Simulation summary

We ran PBE0-D3(BJ)//ωB97X-D3(BJ) on the gas-phase dissociative ionization e⁻ + GaMe(OH)2 → GaMe(OH)⁺ + OH + 2 e⁻ (remark: not checked against measurements) and found that its minimum energy thermochemically required for the reaction at 0 K is 11.04 eV. We ran ωB97M-V//ωB97X-D3(BJ) on the gas-phase dissociative ionization e⁻ + AlH(nPr) → Al(nPr)⁺ + H + 2 e⁻ (remark: not checked against measurements) and found that its minimum energy thermochemically required for the reaction at 0 K is 9.19 eV. When the gas-phase dissociative ionization e⁻ + GeMe2(NH2) → GeMe2 + NH2⁺ + 2 e⁻ is calculated with B2GP-PLYP-D3(BJ)//ωB97X-D3(BJ) (remark: not checked against measurements; a structure keeps a stray imaginary mode), the minimum energy thermochemically required for the reaction at 0 K is 13.63 eV. We ran B2GP-PLYP-D3(BJ)//ωB97X-D3(BJ) on the gas-phase dissociative electron attachment e⁻ + borazine → H5B3N3 (SMILES [B]1NBNBN1) + H⁻ (remark: not checked against measurements) and found that its minimum energy thermochemically required for the reaction at 0 K is 4.02 eV. When the gas-phase ion-pair formation e⁻ + RhCp(C2H4)(CO) → Rh(C2H4)(CO)⁺ + Cp⁻ + e⁻ is calculated with r2SCAN-D4//ωB97X-D3(BJ) (remark: not checked against measurements; a ground state's spin is unsure), the minimum energy thermochemically required for the reaction at 0 K is 9.20 eV. When the gas-phase dissociative ionization e⁻ + GaMe(NCO) → GaMe⁺ + NCO + 2 e⁻ is calculated with r2SCAN-D4//ωB97X-D3(BJ) (remark: not checked against measurements), the minimum energy thermochemically required for the reaction at 0 K is 10.74 eV. When dissociative ionization of gaseous FeF(CO) by electron impact to give FeF + CO⁺ + 2 e⁻ is calculated with B2GP-PLYP-D3(BJ)//ωB97X-D3(BJ) (remark: not checked against measurements; spin-contaminated; a ground state's spin is unsure), the minimum energy thermochemically required for the reaction at 0 K is 15.49 eV. We ran CCSD(T)//ωB97X-D3(BJ) on the gas-phase dissociative electron attachment e⁻ + TiCpCl → TiCl⁻ + Cp (remark: not checked against measurements) and found that its minimum energy thermochemically required for the reaction at 0 K is 3.60 eV. We ran ωB97M-V//ωB97X-D3(BJ) on the gas-phase ion-pair formation e⁻ + Mo(Me-amd)2 → Mo(Me-amd)⁺ + Me-amd⁻ + e⁻ (Me-amd: N,N'-dimethylacetamidinato) (remark: not checked against measurements) and found that its minimum energy thermochemically required for the reaction at 0 K is 8.32 eV. When the reaction CClBrI2(g) + e⁻ → CBrI2(g) + Cl⁻(g) is calculated with CCSD(T)//ωB97X-D3(BJ) (remark: not checked against measurements), the minimum energy thermochemically required for the reaction at 0 K is -0.72 eV. We ran PBE0-D3(BJ)//ωB97X-D3(BJ) on the gas-phase dissociative ionization e⁻ + CuCp(CO) → Cu(CO) + Cp⁺ + 2 e⁻ (remark: not checked against measurements) and found that its minimum energy thermochemically required for the reaction at 0 K is 11.93 eV. We ran CCSD(T)//ωB97X-D3(BJ) on the reaction SiOF2(g) + e⁻ → SiF2(g) + O⁻(g) (remark: not checked against measurements) and found that its minimum energy thermochemically required for the reaction at 0 K is 3.84 eV. When the gas-phase dissociative ionization e⁻ + Mo(PhEt)(CO) → Mo(PhEt)⁺ + CO + 2 e⁻ (PhEt: ethylbenzene) is calculated with PBE0-D3(BJ)//ωB97X-D3(BJ) (remark: not checked against measurements), the minimum energy thermochemically required for the reaction at 0 K is 7.89 eV. When the gas-phase dissociative electron attachment e⁻ + c-C4H6F2 → C4H6F (SMILES F[C]1CCC1) + F⁻ (parent molecule: 1,1-difluorocyclobutane) is calculated with PBE0-D3(BJ)//ωB97X-D3(BJ) (remark: not checked against measurements), the minimum energy thermochemically required for the reaction at 0 K is 1.85 eV. We ran ωB97M-V//ωB97X-D3(BJ) on the reaction RhCl(NH2)(g) + e⁻ → Rh(NH2)(g) + Cl⁻(g) (remark: not checked against measurements; a ground state's spin is unsure) and found that its minimum energy thermochemically required for the reaction at 0 K is -0.22 eV. We ran B2GP-PLYP-D3(BJ)//ωB97X-D3(BJ) on the gas-phase ion-pair formation e⁻ + Al(C5Me5)Me2 → AlMe2⁺ + C5Me5⁻ + e⁻ (remark: not checked against measurements) and found that its minimum energy thermochemically required for the reaction at 0 K is 8.08 eV. We ran B2GP-PLYP-D3(BJ)//ωB97X-D3(BJ) on the gas-phase dissociative electron attachment e⁻ + AsMe2(NHMe) → AsMe(NHMe) + CH3⁻ (remark: not checked against measurements) and found that its minimum energy thermochemically required for the reaction at 0 K is 2.57 eV. We ran B2GP-PLYP-D3(BJ)//ωB97X-D3(BJ) on the gas-phase dissociative electron attachment e⁻ + WOBr4 → WOBr3⁻ + Br (remark: not checked against measurements) and found that its minimum energy thermochemically required for the reaction at 0 K is -0.04 eV. We ran ωB97M-V//ωB97X-D3(BJ) on the gas-phase dissociative ionization e⁻ + GaCl2(dmp) → GaCl(dmp) + Cl⁺ + 2 e⁻ (dmp: 3-dimethylaminopropyl) (remark: not checked against measurements) and found that its minimum energy thermochemically required for the reaction at 0 K is 17.68 eV. We ran PBE0-D3(BJ)//ωB97X-D3(BJ) on electron-attachment-induced CF3 loss from gas-phase Zr(CF3)Cl3 giving ZrCl3⁻ (remark: not checked against measurements; a ground state's spin is unsure) and found that its minimum energy thermochemically required for the reaction at 0 K is 1.37 eV. When the gas-phase dissociative ionization e⁻ + AcOtBu → (CH3)3COC(O)CH2⁺ (rearranged) + H + 2 e⁻ (parent molecule: tert-butyl acetate) is calculated with PBE0-D3(BJ)//ωB97X-D3(BJ), the minimum energy thermochemically required for the reaction at 0 K is 11.90 eV. When the gas-phase dissociative ionization e⁻ + InMeBr → InMe + Br⁺ + 2 e⁻ is calculated with ωB97M-V//ωB97X-D3(BJ) (remark: not checked against measurements), the minimum energy thermochemically required for the reaction at 0 K is 13.90 eV. We ran r2SCAN-D4//ωB97X-D3(BJ) on the gas-phase dissociative electron attachment e⁻ + OsCp → Os + Cp⁻ (remark: not checked against measurements; a structure keeps a stray imaginary mode) and found that its minimum energy thermochemically required for the reaction at 0 K is 1.81 eV. When the gas-phase dissociative ionization e⁻ + IrMeCl2 → IrMeCl⁺ + Cl + 2 e⁻ is calculated with ωB97M-V//ωB97X-D3(BJ) (remark: not checked against measurements), the minimum energy thermochemically required for the reaction at 0 K is 12.19 eV. We ran r2SCAN-D4//ωB97X-D3(BJ) on the gas-phase dissociative ionization e⁻ + Sn(SiH3)3 → Sn(SiH3)2 + SiH3⁺ + 2 e⁻ (remark: not checked against measurements) and found that its minimum energy thermochemically required for the reaction at 0 K is 10.32 eV. When the gas-phase dissociative electron attachment e⁻ + GaMe2(CH2SiMe3) → GaMe(CH2SiMe3) + CH3⁻ is calculated with B2GP-PLYP-D3(BJ)//ωB97X-D3(BJ) (remark: not checked against measurements), the minimum energy thermochemically required for the reaction at 0 K is 3.24 eV. When the gas-phase ion-pair formation e⁻ + Fe(CO)4(OH2) → Fe(CO)3(OH2)⁻ (as loosely held pieces) + CO⁺ + e⁻ is calculated with ωB97M-V//ωB97X-D3(BJ) (remark: not checked against measurements; the double hybrid and the other functionals disagree; a ground state's spin is unsure), the minimum energy thermochemically required for the reaction at 0 K is 14.14 eV. We ran ωB97M-V//ωB97X-D3(BJ) on the gas-phase dissociative ionization e⁻ + Ta(NtBu)F2 → TaF2⁺ + NtBu + 2 e⁻ (remark: not checked against measurements) and found that its minimum energy thermochemically required for the reaction at 0 K is 13.93 eV. We ran PBE0-D3(BJ)//ωB97X-D3(BJ) on the gas-phase ion-pair formation e⁻ + SiEt2Cl → SiEtCl⁻ + C2H5⁺ + e⁻ (remark: not checked against measurements) and found that its minimum energy thermochemically required for the reaction at 0 K is 9.51 eV. We ran ωB97M-V//ωB97X-D3(BJ) on the gas-phase dissociative electron attachment e⁻ + PCl2(OSiMe3) → PCl(OSiMe3)⁻ + Cl (remark: not checked against measurements) and found that its minimum energy thermochemically required for the reaction at 0 K is 2.55 eV. When the gas-phase dissociative electron attachment e⁻ + SiMe3Cl → SiMe2Cl⁻ + CH3 is calculated with CCSD(T)//ωB97X-D3(BJ) (remark: not checked against measurements), the minimum energy thermochemically required for the reaction at 0 K is 2.40 eV. We ran CCSD(T)//ωB97X-D3(BJ) on the gas-phase dissociative electron attachment e⁻ + SiH2(OEt) → SiH2⁻ + OEt (remark: not checked against measurements; a structure keeps a stray imaginary mode) and found that its minimum energy thermochemically required for the reaction at 0 K is 2.66 eV.